Simulation summary

tetragonal BaMoO4(001)/cubic TiCoSb(100) by r2SCAN+rVV10 with HSE06 band edges → valence band offset ΔEv (positive if lower in TiCoSb) -3.86 eV, conduction band offset ΔEc (positive if lower in TiCoSb) 0.26 eV
orthorhombic MgTi2O5(001)/cubic C(110) by r2SCAN+rVV10 → shortest interatomic distance across the interface 1.42 angstrom
R-3c Al2O3(0001) on P-6m2 WN(0001) by r2SCAN+rVV10 (remark: this method missed its lab check) → film's static dielectric constant along the surface normal 11.3
monolayer α-In2Se3 (octahedral In down) on V(110) by r2SCAN+rVV10 with HSE06 band edges (remark: the sheet didn't stay whole; this method failed a lab check: a barrier's change between two contacts, against spectra) → electron barrier height 0.269 eV, hole barrier height 1.269 eV